DFT results

Task: estimate the ωB97M-V//ωB97X-D3(BJ) result for ZrHF₃⁻(g) → ZrHF₂⁻(g) + F(g) (remark: not checked against measurements).
Answer: ΔE_diss(0 K) 6.55 eV

Q: What does ωB97M-V//ωB97X-D3(BJ) give for GaCl₂Br⁻(g) → GaClBr⁻(g) + Cl(g) (remark: not checked against measurements)?
A: The ΔE_diss(0 K) is 2.89 eV.